First-principles data

formula & theory & remark & ΔEv (film relative to the substrate) [eV] & ΔEc (film relative to the substrate) [eV] \\
\hline
In4Se3(100)/NdOBr(001), fit 2 & r2SCAN+rVV10 with HSE06 band edges & 4f levels left out & 2.41 & -2.47 \\
4H SiC(11-20) on Cm AlGa3N4(010) [wurtzite (11-20)] & r2SCAN+rVV10 with HSE06 band edges & - & 1.13 & 0.541 \\
Si(110)/YAlO3(001) & r2SCAN+rVV10 with HSE06 band edges & - & 4.53 & -1.71 \\
Na2S(111)/BaSnO3(110) & r2SCAN+rVV10 with HSE06 band edges & - & 1.98 & 2.98 \\